Calculated properties

Compound, System, Functional, Remark, Result
amorphous Si3N4 with 4.3×10¹⁴ cm⁻² NH2 and 4.3×10¹⁴ cm⁻² NH, "reaction N-H* + Hf(NMe2)4 → N-Hf(NMe2)3* + HNMe2 (Hf(NMe2)4 = tetrakis(dimethylamido)hafnium) at a full inhibitor layer of CF3COOH (bound by CF3COOH + NH2* → C2O2F3* + NH3; 3.4 per nm²), less one molecule per cell,, 1.16 nm² cell, gas at 10 Pa", transition-state theory on r2SCAN+rVV10, not checked against measurements; its edge-sharing tetrahedra may be unusually reactive; one patch of a glass that a learned potential made; the slab has a lower form; with estimated vibrations, "log10 of the net rate per site in s⁻¹, ignoring competing reactions (150 °C) -4.5; log10 of the net rate per site in s⁻¹, ignoring competing reactions (250 °C) -4.7; log10 of the net rate per site in s⁻¹, ignoring competing reactions (350 °C) -4.9"
amorphous SiO2 surface with an OH density of 4.1 nm⁻², "reaction O-H* + Ti(NMe2)4 → O-Ti(NMe2)3* + HNMe2 (Ti(NMe2)4 = tetrakis(dimethylamido)titanium) at a full inhibitor layer of bis(dimethylamino)dimethylsilane (bound by SiMe2(NMe2)2 + H* → SiC4H12N* + C2H7N; 2.1 per nm²), less one molecule per cell,, 1.45 nm² cell, gas at 10 Pa", transition-state theory on r2SCAN+rVV10, not checked against measurements; one patch of a glass that a learned potential made; the reference layer relaxed to a lower form; the slab has a lower form; with estimated vibrations, "log10 of the net rate per site in s⁻¹, ignoring competing reactions (150 °C) 4.1; log10 of the net rate per site in s⁻¹, ignoring competing reactions (250 °C) 3.0; log10 of the net rate per site in s⁻¹, ignoring competing reactions (350 °C) 2.1"
Si(100)-(2×1) with H-Si-Si-H surface dimers (one H per dimer atom), "reaction HfI4 → HfI3* + I* (opening one of the surface's Si-Si bonds), 1.18 nm² cell, gas at 10 Pa", transition-state theory on optB88-vdW//r2SCAN+rVV10, "r2SCAN+rVV10 missed its lab check on sticking probabilities; a lower path may exist; the product can fall back, so it assumes a further step that takes 1 s; with estimated vibrations", "log10 of the net rate per site in s⁻¹, ignoring competing reactions (150 °C) -33.2; log10 of the net rate per site in s⁻¹, ignoring competing reactions (250 °C) -29.7; log10 of the net rate per site in s⁻¹, ignoring competing reactions (350 °C) -27.3; log10 of the net rate per site in s⁻¹, ignoring competing reactions (450 °C) -25.5"
amorphous HfO2 surface with an OH density of 6.7 nm⁻², "reaction [C4H9O3P]H* + Hf(MeCp)2Me(OMe) → [C4H9O3P]Hf(MeCp)2(OMe)* + CH4 (Hf(MeCp)2Me(OMe) = methoxo(methyl)bis(methylcyclopentadienyl)hafnium) at a full inhibitor layer of butylphosphonic acid (bound by BuPO3H2 + OH* → PC4H10O3* + H2O; 3.3 per nm²), less one molecule per cell,, 1.19 nm² cell, gas at 10 Pa", transition-state theory on rev-vdW-DF2//r2SCAN+rVV10, not checked against measurements; an unconfirmed saddle; one patch of a glass that a learned potential made; with estimated vibrations, "log10 of the net rate per site in s⁻¹, ignoring competing reactions (150 °C) -2.3; log10 of the net rate per site in s⁻¹, ignoring competing reactions (250 °C) -2.1; log10 of the net rate per site in s⁻¹, ignoring competing reactions (350 °C) -2.0"
amorphous Al2O3 surface with an OH density of 7.2 nm⁻², "reaction MoCl5 → MoCl4* + Cl* at a full inhibitor layer of dichlorodimethylsilane (bound by SiMe2Cl2 + H* → SiC2H6Cl* + HCl; 3.6 per nm²), 1.11 nm² cell, gas at 10 Pa", transition-state theory on optB88-vdW//r2SCAN+rVV10, "not checked against measurements; a surface atom is drawn up, over an unknown barrier; an inhibitor lifts off the surface, over an unknown barrier; from a constrained structure, not a true saddle; includes a rearrangement of the surface; one patch of a glass that a learned potential made; other bonds change too; the final products' energy is unknown; the slab has a lower form; the top may be a constrained point on the way into the layer; with estimated vibrations", "log10 of the net rate per site in s⁻¹, ignoring competing reactions (250 °C) -29.8; log10 of the net rate per site in s⁻¹, ignoring competing reactions (400 °C) -23.7; log10 of the net rate per site in s⁻¹, ignoring competing reactions (550 °C) -19.8"
clean Cu(111), "reaction RuO4 → RuO3* + O* at a full inhibitor layer of trichloro(propyl)silane (bound by Si(nPr)Cl3 → SiC3H7Cl2* + Cl*; 2.0 per nm²), less one molecule per cell,, 1.48 nm² cell, gas at 10 Pa", transition-state theory on rev-vdW-DF2//r2SCAN+rVV10, "not checked against measurements; its electronic state is in doubt; the inhibitors move aside, over an unknown barrier; the product can fall back, so it assumes a further step that takes 1 s; with estimated vibrations", "log10 of the net rate per site in s⁻¹, ignoring competing reactions (150 °C) -6.0; log10 of the net rate per site in s⁻¹, ignoring competing reactions (250 °C) -4.7; log10 of the net rate per site in s⁻¹, ignoring competing reactions (350 °C) -3.8"
amorphous TiO2 with 4.1 OH per nm², "reaction O-[C6H11]* + MoO2Cl2 → O-MoOCl2(O[C6H11])* at a full inhibitor layer of 3-hexyne (bound by hexyne + H* → C6H11*; 2.7 per nm²), 1.46 nm² cell, gas at 10 Pa", transition-state theory on HSE06-D3(BJ)//r2SCAN+rVV10, "not checked against measurements; an unconfirmed saddle; one patch of a glass that a learned potential made; the product can fall back, so it assumes a further step that takes 1 s; with estimated vibrations", "log10 of the net rate per site in s⁻¹, ignoring competing reactions (250 °C) -7.3; log10 of the net rate per site in s⁻¹, ignoring competing reactions (400 °C) -8.7; log10 of the net rate per site in s⁻¹, ignoring competing reactions (550 °C) -9.5"
bare W(110), "reaction Hf(MeCp)2Me(OMe) → Hf(MeCp)2(OMe)* + Me* (Hf(MeCp)2Me(OMe) = methoxo(methyl)bis(methylcyclopentadienyl)hafnium) at a full inhibitor layer of trimethoxy(propyl)silane (bound by Si(nPr)(OMe)3 → SiC5H13O2* + CH2O* + ½ H2; 2.0 per nm²), less one molecule per cell,, 1.48 nm² cell, gas at 10 Pa", transition-state theory on r2SCAN+rVV10, "not checked against measurements; from a constrained structure, not a true saddle; other bonds change too; the product can fall back, so it assumes a further step that takes 1 s; the reference layer relaxed to a lower form; with estimated vibrations", "log10 of the net rate per site in s⁻¹, ignoring competing reactions (150 °C) -2.8; log10 of the net rate per site in s⁻¹, ignoring competing reactions (250 °C) -2.1; log10 of the net rate per site in s⁻¹, ignoring competing reactions (350 °C) -2.8"
clean Mo(110), "reaction Mo(PhEt)2 → Mo(PhEt)* + PhEt* (Mo(PhEt)2 = bis(ethylbenzene)molybdenum) at a full inhibitor layer of butanethiol (bound by BuSH → C4H9S* + ½ H2; 5.9 per nm²), less one molecule per cell,, 1.54 nm² cell, gas at 10 Pa", transition-state theory on optB88-vdW//r2SCAN+rVV10, "not checked against measurements; a structure isn't fully relaxed; from a constrained structure, not a true saddle; the final products' energy is unknown; the inhibitors move aside, over an unknown barrier; with estimated vibrations", "log10 of the net rate per site in s⁻¹, ignoring competing reactions (150 °C) -95.1; log10 of the net rate per site in s⁻¹, ignoring competing reactions (250 °C) -77.1; log10 of the net rate per site in s⁻¹, ignoring competing reactions (350 °C) -64.9"
"hydroxylated (-111) surface of monoclinic ZrO2, with 4.5 bridging OH groups per nm²", "reaction O-H* + Ru(EtCp)2 → O-Ru(EtCp)* + EtCpH (Ru(EtCp)2 = bis(ethylcyclopentadienyl)ruthenium) at a full inhibitor layer of (dimethylamino)trimethylsilane (bound by SiMe3(NMe2) + H* → SiC3H9* + C2H7N; 3.0 per nm²), 1.33 nm² cell, gas at 10 Pa", transition-state theory on rev-vdW-DF2//r2SCAN+rVV10, "not checked against measurements; from a constrained structure, not a true saddle; the final products' energy is unknown; with estimated vibrations", "log10 of the net rate per site in s⁻¹, ignoring competing reactions (150 °C) -67.2; log10 of the net rate per site in s⁻¹, ignoring competing reactions (250 °C) -54.7; log10 of the net rate per site in s⁻¹, ignoring competing reactions (350 °C) -46.2"
clean Ru(0001), "reaction Ru(tmm)(CO)3 → C7H5O3Ru* + H* (by C-H scission; Ru(tmm)(CO)3 = tricarbonyl(trimethylenemethane)ruthenium), 1.01 nm² cell, gas at 10 Pa", transition-state theory on optB88-vdW//r2SCAN+rVV10, r2SCAN+rVV10 missed its lab check on sticking probabilities; assumes that the H is carried off; the adsorbed molecule has a nearly broken bond; with estimated vibrations, "log10 of the net rate per site in s⁻¹, ignoring competing reactions (150 °C) 4.2; log10 of the net rate per site in s⁻¹, ignoring competing reactions (250 °C) 4.2; log10 of the net rate per site in s⁻¹, ignoring competing reactions (350 °C) 4.1; log10 of the net rate per site in s⁻¹, ignoring competing reactions (450 °C) 4.1"
amorphous Ta2O5 surface with an OH density of 4.7 nm⁻², "reaction O-H* + MoO2Cl2 → O-MoO2Cl* + HCl at a full inhibitor layer of aniline (bound by aniline + OH* → C6H6N* + H2O; 3.9 per nm²), less one molecule per cell,, 1.27 nm² cell, gas at 10 Pa", transition-state theory on rev-vdW-DF2//r2SCAN+rVV10, not checked against measurements; one patch of a glass that a learned potential made; the slab has a lower form; with estimated vibrations, "log10 of the net rate per site in s⁻¹, ignoring competing reactions (250 °C) -2.0; log10 of the net rate per site in s⁻¹, ignoring competing reactions (400 °C) -1.7; log10 of the net rate per site in s⁻¹, ignoring competing reactions (550 °C) -1.4"